First-principles data

Q: What does PET-OMAD-S (machine-learned potential) give for GaAl2N3 in P3m1?
A: The G_VRH is 109.3 GPa, the Hill Young's modulus EH is 275.2 GPa, the elastic stiffness constant C11 is 367.1 GPa, the elastic stiffness constant C12 is 117.4 GPa, the elastic stiffness constant C13 is 85.75 GPa and the elastic stiffness constant C33 is 399.0 GPa.

When Sn (I41/amd) is measured, the Young's modulus is 45 GPa (approximate). When Sn (tetragonal, I41/amd) is measured, the shear modulus is 20.38 GPa (polycrystal).
Q: What does DFT (PBEsol) give for hexagonal diamond Sn in P63/mmc?
A: The G_VRH is 22.75 GPa, the Hill Young's modulus EH is 57.89 GPa, the elastic stiffness constant C11 is 75.73 GPa, the elastic stiffness constant C12 is 29.76 GPa, the elastic stiffness constant C13 is 20.48 GPa and the elastic stiffness constant C33 is 88.25 GPa.

Task: estimate the PET-MAD-S 1.6 (machine-learned potential) result for Mo2SiP in P-6m2.
Answer: G_VRH 161.1 GPa, Hill Young's modulus EH 379.9 GPa, elastic stiffness constant C11 364.1 GPa, elastic stiffness constant C12 96.94 GPa, elastic stiffness constant C13 96.24 GPa and elastic stiffness constant C33 480.4 GPa

Task: estimate the DFT (PBEsol) result for cubic perovskite RbZnF3 in Pm-3m.
Answer: G_VRH 37.84 GPa, Hill Young's modulus EH 97.95 GPa, elastic stiffness constant C11 128.5 GPa, elastic stiffness constant C12 54.69 GPa and elastic stiffness constant C44 38.50 GPa

Experimentally, BP (F-43m) has a shear modulus of 136 GPa, a Young's modulus of 324 GPa, a C11 of 315 GPa (cubic, single crystal, 298 K), a C12 of 100 GPa (zincblende, 298 K, Brillouin scattering), a C44 of 160 GPa (293 K) and a Poisson's ratio of 0.19.
Q: What does PET-OMAD-S (machine-learned potential) give for zinc-blende BP?
A: The G_VRH is 133.7 GPa, the Hill Young's modulus EH is 313.4 GPa, the elastic stiffness constant C11 is 300.2 GPa, the elastic stiffness constant C12 is 89.27 GPa, the elastic stiffness constant C44 is 156.6 GPa and the Poisson's ratio (Hill) is 0.173.

Q: What does DFT (PBEsol) give for TiSiC2 in P3m1 (-1% uniaxial strain along [1-100])?
A: The G_VRH is 77.93 GPa, the Hill Young's modulus EH is 204.9 GPa, the energy relative to the unstrained structure is 0.911 meV/atom, the uniaxial stress (tension positive) is -2.467 GPa, the Poisson's ratio (Hill) is 0.315 and the speed of sound (longitudinal, polycrystalline) is 8.915 km/s.

Task: estimate the PET-MAD-S 1.6 (machine-learned potential) result for NbSiC2 in P3m1.
Answer: G_VRH 102.2 GPa, Hill Young's modulus EH 261.6 GPa, elastic stiffness constant C11 349.5 GPa, elastic stiffness constant C12 90.19 GPa, elastic stiffness constant C13 126.3 GPa and elastic stiffness constant C33 409.5 GPa

Task: estimate the DFT (PBEsol) result for A15 V3Ir in Pm-3n.
Answer: G_VRH 132.0 GPa, Hill Young's modulus EH 338.8 GPa, elastic stiffness constant C11 486.5 GPa, elastic stiffness constant C12 148.1 GPa, elastic stiffness constant C44 111.7 GPa and Poisson's ratio (Hill) 0.284

Task: estimate the PET-OMAD-S (machine-learned potential) result for ZnCd3S4 in P-43m.
Answer: G_VRH 21.18 GPa, Hill Young's modulus EH 57.20 GPa, ω_max(Γ) of the simulation cell 295.3 1/cm, mixing energy relative to ZnS and CdS in the F-43m structure 9.179 meV/atom, Poisson's ratio (Hill) 0.350 and speed of sound (longitudinal, polycrystalline) 4.404 km/s

Q: What does PET-OMAD-S (machine-learned potential) give for HfWTiC3 in P3m1?
A: The G_VRH is 176.3 GPa, the Hill Young's modulus EH is 436.0 GPa, the elastic stiffness constant C11 is 505.3 GPa, the elastic stiffness constant C12 is 148.2 GPa, the elastic stiffness constant C13 is 177.8 GPa and the elastic stiffness constant C33 is 462.0 GPa.

Q: What does PET-OMAD-S (machine-learned potential) give for NaZnAs in P4/nmm?
A: The G_VRH is 22.62 GPa, the Hill Young's modulus EH is 57.05 GPa, the elastic stiffness constant C11 is 89.65 GPa, the elastic stiffness constant C12 is 17.94 GPa, the elastic stiffness constant C13 is 20.43 GPa and the elastic stiffness constant C33 is 64.78 GPa.

Q: What does PET-OMAD-S (machine-learned potential) give for D022 TaAl3 in I4/mmm?
A: The G_VRH is 83.94 GPa, the Hill Young's modulus EH is 205.7 GPa, the ω_max(Γ) of the simulation cell is 381.0 1/cm, the Poisson's ratio (Hill) is 0.225, the speed of sound (longitudinal, polycrystalline) is 5.824 km/s and the isotropic aggregate VS is 3.468 km/s.